Computed values

1. Sr3PbF8 (I4/mmm): r2SCAN+rVV10 elongation of the equilibrium shape 1, flatness of the equilibrium shape 1, share of the equilibrium shape on its main form of face 100 %, mean surface energy of the equilibrium shape 0.49 J/m², formation energy of a 5 nm particle -3.788 eV per atom, sphericity of the equilibrium shape 0.85
2. sulvanite Cu3VS4(100) surface (P-43m, No. 215): r²SCAN surface energy 0.56 J/m²